First-principles data

ordered ZnSiSb0.5As1.5 [C2], Tl at the Si position
functional: the study of a defect (r2SCAN, against HSE06's band edges)
E_form (mid-gap Fermi level, growth conditions favoring the defect): 0.88 eV

orthorhombic strontium plumbate(001)
functional: DFT-r2SCAN
r2SCAN molecular adsorption energy of N2: -0.15 eV

Bi3SeCl7 [P3m1]
functional: vdW-DF-cx
E_f: -1.00 eV per atom

In4Bi2O9 [Pbam]
functional: DFT-r2SCAN
E_f: -1.59 eV per atom

MoVHf [Imma]
functional: DFT-r2SCAN
surface energy for the energetically favored orientation and termination: 2.13 J m-2
work function Φ for the most stable facet and termination: 3.77 eV

Sr4Zr3TiO12 [I4mm]
functional: r2SCAN+rVV10
cell volume per atom: 13.6 Å³/atom

Mg7Ca2(11-29) [R-3m]
functional: DFT-r2SCAN
surface formation energy: 0.72 J m-2

TmMgAu [P-62m]
functional: DFT-r2SCAN
density: 9.92 g/cm^3
decomposition energy ΔE_d (compound minus competing phases): -36 meV atom⁻¹
Fermi-level density of states: 0.65 per eV per atom

alpha-gallium nitride, Rh at the Ga position
functional: the study of a defect (r2SCAN, against HSE06's band edges)
E_form (mid-gap Fermi level, growth conditions favoring the defect): 5.78 eV

Al2FeZr6 [P-62m]
functional: r2SCAN+rVV10
E_f: -0.27 eV per atom

W3Nb5(103) [P4/mmm]
functional: DFT-r2SCAN
surface formation energy: 2.82 J m-2

InZn2AgPo4 [I-42m]
functional: DFT-r2SCAN
E_f: -0.25 eV per atom

yttrium carbodiimide(01-12) [R-3c]
functional: r2SCAN+rVV10
semilocal EA: 2.18 eV
semilocal ionization energy: 6.55 eV

GaZn2AgSe4 [I-42m]
functional: r2SCAN+rVV10
shear modulus: 23 GPa
elastic modulus (E): 62 GPa

Hg3SeS2 [Cc], (010) surface
functional: r2SCAN+rVV10
valence band maximum below the vacuum level: 5.65 eV

gamma-zirconium monohydride(101)
functional: the study of adsorption in BEEF-vdW (on RPBE's structures)
BEEF-vdW ensemble spread of the O* binding energy: 0.30 eV